Computed values

| Formula | Symmetry | System | Theory | net magnetization [Bohr magnetons per atom] |
|---|---|---|---|---|
| GdLaAg₄Sn₄ | #99 | biaxially strained by -1% in the (110) plane | PBEsol | 0.69 |
| BaCoGaF₇ | #5 | - | PBE+U | 0.00 |
| VO2 | P42/mnm | on the lattice of NbO2 | PBEsol | 0.33 |
| Cd₄Cr₂O₇ | #194 | - | PBE+U | 0.46 |